Computed values

With DFT (PBEsol), we obtain for Hf replacing Zr in tetragonal ZrCuSiAs [P4/nmm] (dopant: Hf, 12.5%) a DOS within ~0.4 eV of E_F of 0.205 states/eV per atom.

With DFT (r2SCAN), we obtain for Cd replacing Zn in tetragonal Th₂Zn [I4/mcm] (dopant: Cd, 12.5%) a DOS within ~0.4 eV of E_F of 1.037 states/eV per atom.

With WC, we obtain for trigonal Ti₃CN₂ [P3̄m1] a DOS within ~0.4 eV of E_F of 0.366 states/eV per atom.

Calculations on Sb substituting for Bi in Cu2GaBi [P-6m2] (1 in 8) with AM05 (remark: doubtful) yield a DOS within ~0.4 eV of E_F of 0.304 states/eV per atom.

With DFT-LDA, we obtain for Sb replacing Nb in monoclinic HfNbS₄ [P2/m] (1 out of 4) a DOS within ~0.4 eV of E_F of 0.279 states/eV per atom.

Calculations on vanadium replacing Al in B2 RuAl [Pm3̄m] (1 out of 16) with DFT (PBE) yield a DOS within ~0.4 eV of E_F of 0.692 states/eV per atom.

With DFT (PBE), we obtain for rhombohedral HfNbCN [R3m] a DOS within ~0.4 eV of E_F of 0.318 states/eV per atom.

Calculations on a two-dimensional structure of Ta₃Te₂S₄ with DFT (PBEsol) yield a DOS within ~0.4 eV of E_F of 0.469 states/eV per atom.

Calculations on Ga replacing Sn in monoclinic ordered Sn₀.₂₅Si₀.₇₅ [P2₁/m] (1 out of 8) with AM05 yield a DOS within ~0.4 eV of E_F of 0.141 states/eV per atom.

Calculations on Hf replacing Th in tetragonal ThCr₂Si₂ [I4/mmm] (1 out of 5) with DFT (PBEsol) yield a DOS within ~0.4 eV of E_F of 0.810 states/eV per atom, a net μ_spin per cell of 0.000 μ_B and a maximum atom-resolved spin moment of 1.878 μ_B.

With DFT (PBEsol), we obtain for a neutral Li-on-Ag antisite in Heusler LiAg2Sn [Fm-3m] (32-atom cell) a DOS within ~0.4 eV of E_F of 0.223 states/eV per atom.

Calculations on Si replacing C (next to 4 Ta and 2 Zr) in cubic ZrTa₃C₄ [Pm3̄m] (1 out of 16) with DFT (PBE) yield a DOS within ~0.4 eV of E_F of 0.317 states/eV per atom.